DFT results

crystal; space group; case; theory; result
Mg4VO5; C2/m; (31-2) surface, on: cation; r2SCAN+U; "E_ad of CO on a metal(loid) cation -1.19 eV; E_ad of H2O on a metal(loid) cation -0.67 eV; relative energy of adsorption ΔE_ad(CO) − ΔE_ad(H2O) at a surface metal or metalloid ion -0.52 eV"
Li3Cr2VO6; C2/m; (20-1) surface; r2SCAN meta-GGA; E_ad of CO on a metal(loid) cation -0.44 eV
double perovskite Ba2MnWO6(110); -; on: cation; r2SCAN+U; E_ad of CO on a metal(loid) cation -0.30 eV
pseudobrookite-type FeTi2O5(110); -; on: cation, u: Fe 1; r2SCAN+U with 1 eV on Fe; E_ad of CO on a metal(loid) cation -0.43 eV
O4 Ti1 V2(100); No. 227; -; r2SCAN+U; E_ad of CO on a metal(loid) cation -1.31 eV
In3 O7 V1(211); No. 14; on: cation; r2SCAN+U; "E_ad of CO on a metal(loid) cation -0.61 eV; E_ad of H2O on a metal(loid) cation -1.47 eV; relative energy of adsorption ΔE_ad(CO) − ΔE_ad(H2O) at a surface metal or metalloid ion 0.86 eV"
α-Mn3O4(001); -; -; r2SCAN+U; "E_ad of CO on a metal(loid) cation -0.22 eV; relative energy of adsorption ΔE_ad(CO) − ΔE_ad(H2O) at a surface metal or metalloid ion 0.31 eV"
SrHfO3; Pnma; (010) surface; r2SCAN meta-GGA; E_ad of CO on a metal(loid) cation -0.45 eV
AgGaO2; Pna21; (100) surface; r2SCAN meta-GGA; E_ad of CO on a metal(loid) cation -0.82 eV
Na3Mn2SbO6; C2/m; (131) surface; r2SCAN meta-GGA; E_ad of CO on a metal(loid) cation -0.21 eV
Ge1 O6 Te1 Zn1(11-20); No. 149; on: cation; r2SCAN meta-GGA; E_ad of CO on a metal(loid) cation -0.46 eV
C2/c clinoferrosilite (FeSiO3); -; (110)-oriented surface; r2SCAN+U; E_ad of CO on a metal(loid) cation -0.56 eV
O6 Rh1 Sc3(0001); No. 148; -; r2SCAN meta-GGA; E_ad of CO on a metal(loid) cation -2.32 eV
Mg9 O24 V10(001); No. 2; -; r2SCAN+U; E_ad of CO on a metal(loid) cation -1.31 eV